{"compound": "ordered W0.1Mo0.9", "space_group": "P4/mmm, no. 123", "method": "r2SCAN", "W 5d electron count per atom (filled states)": 4.8, "barycentre of the filled part of the W 5d band referenced to the Fermi energy [eV]": -3.11, "Mo 4d electron count per atom (filled states)": 5.1, "barycentre of the filled part of the Mo 4d band referenced to the Fermi energy [eV]": -2.98}
{"compound": "C3H6IN3S2", "space_group": "C2/c", "method": "r²SCAN+rVV10", "S 3p electron count per atom (filled states)": 3.8, "occupied S 3p band centre relative to the VBM [eV]": -3.14, "I 5p electron count per atom (filled states)": 5.7, "occupied I 5p band centre relative to the VBM [eV]": -0.37}
{"compound": "Ba1 S4 Sn2", "space_group": "Pnma, no. 62", "method": "r²SCAN+rVV10", "Ba 5p electron count per atom (filled states)": 6.0, "occupied Ba 5p band centre relative to the VBM [eV]": -12.71, "Sn 5s electron count per atom (filled states)": 1.5, "occupied Sn 5s band centre relative to the VBM [eV]": -6.47, "Sn 5p electron count per atom (filled states)": 1.8, "S 3p electron count per atom (filled states)": 4.9}
{"compound": "AgRhIrO6", "space_group": "P-31c", "method": "r2SCAN", "O 2p electron count per atom (filled states)": 4.8, "barycentre of the filled part of the O 2p band referenced to the Fermi energy [eV]": -4.08}
{"compound": "Ag1 Au1 Rh1 Sc1", "space_group": "Pmmm, no. 47", "method": "r2SCAN", "Sc 3d electron count per atom (filled states)": 1.8, "barycentre of the filled part of the Sc 3d band referenced to the Fermi energy [eV]": -3.09, "Rh 4d electron count per atom (filled states)": 8.6, "barycentre of the filled part of the Rh 4d band referenced to the Fermi energy [eV]": -2.34, "Ag 4d electron count per atom (filled states)": 9.8, "barycentre of the filled part of the Ag 4d band referenced to the Fermi energy [eV]": -5.50}
{"compound": "Ba3 O6 Pu1", "space_group": "P2_1/c, no. 14", "method": "r²SCAN+U", "O 2p electron count per atom (filled states)": 4.9, "occupied O 2p band centre relative to the VBM [eV]": -2.28}
{"compound": "MgTa2O6 (magnesium tantalate)", "space_group": "Pmn2_1, no. 31", "method": "r2SCAN", "Ta 5d electron count per atom (filled states)": 2.3, "occupied Ta 5d band centre relative to the VBM [eV]": -3.73, "O 2p electron count per atom (filled states)": 5.0, "occupied O 2p band centre relative to the VBM [eV]": -2.30}
{"compound": "Ce1 K4 La3 S8", "space_group": "R-3m, no. 166", "method": "r²SCAN+rVV10", "K 3p electron count per atom (filled states)": 6.0, "occupied K 3p band centre relative to the VBM [eV]": -14.38, "La 5d electron count per atom (filled states)": 1.7, "La 4f electron count per atom (filled states)": 0.2, "occupied La 4f band centre relative to the VBM [eV]": -2.47, "Ce 5d electron count per atom (filled states)": 1.7}
{"compound": "Ca2 N4 Pu1 Th1", "space_group": "P2/m, no. 10", "method": "r2SCAN", "Pu 5f electron count per atom (filled states)": 4.9, "occupied Pu 5f band centre relative to the VBM [eV]": -1.18, "N 2p electron count per atom (filled states)": 4.2, "occupied N 2p band centre relative to the VBM [eV]": -2.01}
{"compound": "Se1 Ti3", "space_group": "P4_2/n, no. 86", "method": "r2SCAN", "Ti 3d electron count per atom (filled states)": 3.1, "barycentre of the filled part of the Ti 3d band referenced to the Fermi energy [eV]": -1.44, "Se 4p electron count per atom (filled states)": 4.4, "barycentre of the filled part of the Se 4p band referenced to the Fermi energy [eV]": -6.10}
{"compound": "Ba1 Ir1 Sn5", "space_group": "P4/mmm, no. 123", "method": "r2SCAN", "Ba 5p electron count per atom (filled states)": 5.9, "barycentre of the filled part of the Ba 5p band referenced to the Fermi energy [eV]": -13.77, "Ir 5d electron count per atom (filled states)": 8.2, "barycentre of the filled part of the Ir 5d band referenced to the Fermi energy [eV]": -2.96, "Sn 5s electron count per atom (filled states)": 1.6, "barycentre of the filled part of the Sn 5s band referenced to the Fermi energy [eV]": -7.14}
{"compound": "Hg1 Ru1 Th1", "space_group": "Cmcm, no. 63", "method": "r2SCAN", "Th 6d electron count per atom (filled states)": 2.8, "barycentre of the filled part of the Th 6d band referenced to the Fermi energy [eV]": -2.51, "Th 5f electron count per atom (filled states)": 0.7, "barycentre of the filled part of the Th 5f band referenced to the Fermi energy [eV]": -1.68, "Ru 4d electron count per atom (filled states)": 7.4, "barycentre of the filled part of the Ru 4d band referenced to the Fermi energy [eV]": -2.17}
{"compound": "LaNbSn3", "space_group": "P63/mmc", "method": "r2SCAN", "Sn 5s electron count per atom (filled states)": 1.3, "barycentre of the filled part of the Sn 5s band referenced to the Fermi energy [eV]": -7.83, "Sn 5p electron count per atom (filled states)": 2.6, "barycentre of the filled part of the Sn 5p band referenced to the Fermi energy [eV]": -2.91}
{"compound": "Ca1 Cu1 Ga2 Pd4", "space_group": "R-3m, no. 166", "method": "r2SCAN", "Ga 4p electron count per atom (filled states)": 2.3, "barycentre of the filled part of the Ga 4p band referenced to the Fermi energy [eV]": -3.37}
{"compound": "Mg(BH4)2", "space_group": "F222", "method": "r2SCAN", "B 2p electron count per atom (filled states)": 2.9, "occupied B 2p band centre relative to the VBM [eV]": -1.00, "H 1s electron count per atom (filled states)": 1.0, "occupied H 1s band centre relative to the VBM [eV]": -2.16}
{"compound": "C12H16Te2", "space_group": "P2_1, no. 4", "method": "r²SCAN+rVV10", "C 2p electron count per atom (filled states)": 3.2, "occupied C 2p band centre relative to the VBM [eV]": -5.38, "H 1s electron count per atom (filled states)": 0.7, "occupied H 1s band centre relative to the VBM [eV]": -5.79, "Te 5s electron count per atom (filled states)": 1.8, "occupied Te 5s band centre relative to the VBM [eV]": -10.25}
{"compound": "Ca3 Ni2 Sn3", "space_group": "C2/m, no. 12", "method": "r2SCAN", "Ni 3d electron count per atom (filled states)": 9.0, "barycentre of the filled part of the Ni 3d band referenced to the Fermi energy [eV]": -1.78, "Sn 5s electron count per atom (filled states)": 1.7, "barycentre of the filled part of the Sn 5s band referenced to the Fermi energy [eV]": -7.44, "Sn 5p electron count per atom (filled states)": 3.5, "barycentre of the filled part of the Sn 5p band referenced to the Fermi energy [eV]": -2.41}
{"compound": "Ce1 La2 N3", "space_group": "C2/c, no. 15", "method": "r2SCAN", "La 5d electron count per atom (filled states)": 1.4, "barycentre of the filled part of the La 5d band referenced to the Fermi energy [eV]": -2.44, "La 4f electron count per atom (filled states)": 0.2, "barycentre of the filled part of the La 4f band referenced to the Fermi energy [eV]": -2.16, "Ce 5d electron count per atom (filled states)": 1.6, "barycentre of the filled part of the Ce 5d band referenced to the Fermi energy [eV]": -2.60}
{"compound": "AgV4S8", "space_group": "Pm", "method": "r²SCAN+rVV10", "Ag 4d electron count per atom (filled states)": 9.8, "barycentre of the filled part of the Ag 4d band referenced to the Fermi energy [eV]": -4.05, "V 3d electron count per atom (filled states)": 3.8, "barycentre of the filled part of the V 3d band referenced to the Fermi energy [eV]": -2.57, "S 3p electron count per atom (filled states)": 4.5, "barycentre of the filled part of the S 3p band referenced to the Fermi energy [eV]": -3.55}
{"compound": "Ir4 Pr5 Sn10", "space_group": "P4/mbm, no. 127", "method": "r2SCAN", "Sn 5p electron count per atom (filled states)": 2.7, "barycentre of the filled part of the Sn 5p band referenced to the Fermi energy [eV]": -2.90}
{"compound": "Au2 Ca5 Cu1", "space_group": "Pbam, no. 55", "method": "r2SCAN", "Cu 3d electron count per atom (filled states)": 9.9, "barycentre of the filled part of the Cu 3d band referenced to the Fermi energy [eV]": -3.22, "Au 5d electron count per atom (filled states)": 9.9, "barycentre of the filled part of the Au 5d band referenced to the Fermi energy [eV]": -4.75}
{"compound": "Au1 Ni2 Pd1 Sc4", "space_group": "R-3m, no. 166", "method": "r2SCAN", "Sc 3d electron count per atom (filled states)": 1.9, "barycentre of the filled part of the Sc 3d band referenced to the Fermi energy [eV]": -2.25, "Ni 3d electron count per atom (filled states)": 8.9, "barycentre of the filled part of the Ni 3d band referenced to the Fermi energy [eV]": -1.89, "Pd 4d electron count per atom (filled states)": 9.3, "barycentre of the filled part of the Pd 4d band referenced to the Fermi energy [eV]": -3.95}
{"compound": "Er(IO3)3·2H2O", "space_group": "P-1, no. 2", "method": "r²SCAN+rVV10", "Er 5d electron count per atom (filled states)": 1.2, "occupied Er 5d band centre relative to the VBM [eV]": -3.34, "H 1s electron count per atom (filled states)": 0.4, "occupied H 1s band centre relative to the VBM [eV]": -6.62, "I 5p electron count per atom (filled states)": 2.2, "occupied I 5p band centre relative to the VBM [eV]": -4.85}
{"compound": "K2PbCdF6", "space_group": "P21/c", "method": "r2SCAN", "Cd 4d electron count per atom (filled states)": 9.9, "occupied Cd 4d band centre relative to the VBM [eV]": -5.96, "F 2p electron count per atom (filled states)": 5.7, "occupied F 2p band centre relative to the VBM [eV]": -2.74}
{"compound": "Br6 K1 Li2 U1", "space_group": "C2/c, no. 15", "method": "r²SCAN+U", "K 3p electron count per atom (filled states)": 6.0, "occupied K 3p band centre relative to the VBM [eV]": -13.98, "U 6d electron count per atom (filled states)": 1.7, "U 5f electron count per atom (filled states)": 3.2, "occupied U 5f band centre relative to the VBM [eV]": -0.10, "Br 4p electron count per atom (filled states)": 5.5}
{"compound": "As4 Hf3 Pd4", "space_group": "Pm, no. 6", "method": "r2SCAN", "Hf 5d electron count per atom (filled states)": 3.0, "barycentre of the filled part of the Hf 5d band referenced to the Fermi energy [eV]": -3.27, "Pd 4d electron count per atom (filled states)": 9.2, "barycentre of the filled part of the Pd 4d band referenced to the Fermi energy [eV]": -3.78, "As 4s electron count per atom (filled states)": 1.5, "barycentre of the filled part of the As 4s band referenced to the Fermi energy [eV]": -12.12}
{"compound": "As2 Pd6 Sr1", "space_group": "P4/mmm, no. 123", "method": "r2SCAN", "Pd 4d electron count per atom (filled states)": 9.3, "barycentre of the filled part of the Pd 4d band referenced to the Fermi energy [eV]": -2.68, "As 4s electron count per atom (filled states)": 1.6, "barycentre of the filled part of the As 4s band referenced to the Fermi energy [eV]": -11.73, "As 4p electron count per atom (filled states)": 3.7, "barycentre of the filled part of the As 4p band referenced to the Fermi energy [eV]": -4.11}
{"compound": "Mg2Ir3Sn", "space_group": "R-3m", "method": "r2SCAN", "Ir 5d electron count per atom (filled states)": 8.2, "barycentre of the filled part of the Ir 5d band referenced to the Fermi energy [eV]": -2.74, "Sn 5s electron count per atom (filled states)": 1.4, "barycentre of the filled part of the Sn 5s band referenced to the Fermi energy [eV]": -8.72, "Sn 5p electron count per atom (filled states)": 3.0, "barycentre of the filled part of the Sn 5p band referenced to the Fermi energy [eV]": -4.53}
{"compound": "CaVAsO6", "space_group": "P-31c", "method": "r2SCAN", "O 2p electron count per atom (filled states)": 4.9, "occupied O 2p band centre relative to the VBM [eV]": -2.14}
{"compound": "Pd2 Ta1 Te3", "space_group": "P2_1/m, no. 11", "method": "r²SCAN+rVV10", "Pd 4d electron count per atom (filled states)": 9.3, "barycentre of the filled part of the Pd 4d band referenced to the Fermi energy [eV]": -3.26, "Ta 5d electron count per atom (filled states)": 4.0, "barycentre of the filled part of the Ta 5d band referenced to the Fermi energy [eV]": -2.74, "Te 5s electron count per atom (filled states)": 1.8, "barycentre of the filled part of the Te 5s band referenced to the Fermi energy [eV]": -11.45}
{"compound": "C1 Ta4 Te5", "space_group": "C2/m, no. 12", "method": "r2SCAN", "Te 5p electron count per atom (filled states)": 4.3, "barycentre of the filled part of the Te 5p band referenced to the Fermi energy [eV]": -3.34}
{"compound": "In4 Mn1 Se8 Sn1", "space_group": "R3m, no. 160", "method": "r²SCAN+rVV10", "Mn 3d electron count per atom (filled states)": 5.3, "barycentre of the filled part of the Mn 3d band referenced to the Fermi energy [eV]": -3.71, "In 5s electron count per atom (filled states)": 1.0, "barycentre of the filled part of the In 5s band referenced to the Fermi energy [eV]": -6.76, "In 5p electron count per atom (filled states)": 1.6, "Sn 5s electron count per atom (filled states)": 1.8}